Mo2O8Zr (No. 12), nitrogen replacing oxygen (NO), Wyckoff position 4i (0.39, 0, 0.63), at the chemical potential limit that most favours the defect by r2SCAN+rVV10 with HSE06 band edges (remark: further charges may be stable) => formation energy at the VBM for charge state +3 -2.49 eV, formation energy at the VBM for charge state +1 2.17 eV, formation energy at the VBM for charge state 0 4.25 eV, formation energy at the VBM for charge state -1 6.20 eV
Ag2SnTe3(011) slab (No. 44), terminated by a half layer of Ag over Te by r2SCAN+rVV10 => surface energy γ̄ (mean of top and bottom surfaces) 0.35 J m-2, tensile surface stress averaged over both faces and all in-plane directions 0.1 N/m
Sm2CoScO6 (P21/c), Mg on Sm's site, in the growth that favours it most by r2SCAN with HSE06 band edges (remark: further charges may be stable) => defect formation energy at mid-gap 1.11 eV
YSi2 (P6/mmm), (0001) surface, ending in half a plane of Si over Y by r²SCAN => out-of-plane displacement of outer silicon atoms (positive away from the slab centre) -0.17 Å
O12Tm6U (No. 148), niobium replacing uranium (NbU) by r2SCAN with HSE06 band edges => emission bandwidth at 300 K for electron capture by a center of charge 0 0.66 eV
GeO8Y4 (No. 62), missing germanium atom (VGe), at the chemical potential limit most favorable to the defect by r2SCAN with HSE06 band edges => defect formation energy at mid-gap 2.30 eV
wurtzite AlN (No. 186), tin replacing aluminum (SnAl) by HSE => metastable transition level ε(+/0) measured from the VBM 4.70 eV, metastable transition level ε(+/0) measured down from the CBM 0.90 eV, metastable transition level ε(0/-) measured from the VBM 4.34 eV, metastable transition level ε(0/-) measured down from the CBM 1.26 eV
BaO12Sn4Zn3 (No. 204), aluminum replacing tin (AlSn) by r2SCAN with HSE06 band edges => transition level ε(3+/2+) measured from the VBM 0.56 eV, transition level ε(3+/2+) measured down from the CBM 2.39 eV, transition level ε(0/-) measured from the VBM 1.03 eV, transition level ε(0/-) measured down from the CBM 1.92 eV
Hf4N5Ti(100) slab (No. 87), terminated by a half layer of TiN over HfN by r²SCAN => direction-averaged surface stress (tensile positive) 1.8 N/m
HfTi3O8 (P-1), (010) surface, ending in O over O, O, O and Hf by r²SCAN => out-of-plane displacement of outer oxygen atoms (positive away from the slab centre) -0.07 Å
Cd2Hg2Se5Zn(100) slab (No. 119), terminated by Cd2Hg2Se5Zn over Cd2Hg2Se5Zn by r2SCAN+rVV10 => out-of-plane displacement of outer mercury atoms (positive away from the slab centre) -0.53 Å, out-of-plane displacement of outer cadmium atoms (positive away from the slab centre) -0.55 Å, out-of-plane displacement of outer zinc atoms (positive away from the slab centre) -0.58 Å
diamond cubic Si, aluminum–oxygen defect pair (Al_Si–O_i) by HSE => metastable transition level ε(+/0) measured from the VBM 0.31 eV, metastable transition level ε(+/0) measured down from the CBM 0.84 eV, metastable transition level ε(0/-) measured from the VBM 0.19 eV, metastable transition level ε(0/-) measured down from the CBM 0.95 eV
olivine-type Ca2Se4Si, lithium replacing calcium (LiCa), Wyckoff position 4c at (0.23, 0.25, 0.48) by r2SCAN+rVV10 with HSE06 band edges (remark: further charges may be stable) => transition level ε(0/-) measured from the VBM 0.82 eV, transition level ε(0/-) measured down from the CBM 2.64 eV
Cd2SeTe2Zn (No. 36), missing tellurium atom (VTe) by r2SCAN+rVV10 with HSE06 band edges => transition level ε(2+/0) measured from the VBM 0.68 eV, transition level ε(2+/0) measured down from the CBM 1.07 eV
rutile O2Sn, interstitial chlorine (Cl_i) diffusion, singly negative by r²SCAN (remark: this method missed its lab check) => energy barrier to migration along [0 0 1] 0.20 eV
Zn2P2Se6 (R-3), (10-14) surface, ending in Se (out of ZnSe2) over ZnSe (out of ZnSe2) and P by r2SCAN+rVV10 => direction-averaged surface stress (tensile positive) 0.3 N/m
F2La2NiO3(131) slab (No. 66), terminated by OF over F, from the bulk band edges by r2SCAN+U => E_vac − E_VBM 5.35 eV
Ca3IrO6Sr(110) slab (No. 5), terminated by O over 2 Ca, O and Ca, from the bulk band edges by r²SCAN => E_vac − E_VBM 2.85 eV
MgO8Zn7 (No. 8), neutral missing oxygen atom (VO), Wyck. 4b, frac. coords. 0.44 0.25 0.5, O-rich environment by r²SCAN => energy of formation with atoms fixed at their unrelaxed positions 4.52 eV, change in total magnetization 0.0 Bohr magnetons
Ca3Cl8Mn (No. 166) by r2SCAN+U+rVV10 => formation enthalpy -2.42 eV/atom
β-GaNaO2, sodium-on-gallium antisite (NaGa) by r2SCAN with HSE06 band edges => N_unpaired (q = -1) 1, N_unpaired (q = -2) 0.00
zinc-blende AsB, interstitial cobalt (Co_i) diffusion, net charge 0, unpaired electrons: 1 by RPA+ on r2SCAN's orbitals (remark: this method missed its lab check) => 3D migration barrier 1.46 eV
α-HfO8W2(110) slab, terminated by O (out of Hf2W2O5) over O, W, O, O, 2 O, O, Hf2W2O4 (out of Hf2W2O5) and O by r²SCAN => position of filled surface states above the valence band edge 0.53 eV, direction-averaged surface stress (tensile positive) 0.3 N/m
Li4O5Te(1-13) slab (No. 2), terminated by Li4O5Te over Li4O5Te, from the bulk band edges by HSE => E_vac − E_VBM 7.45 eV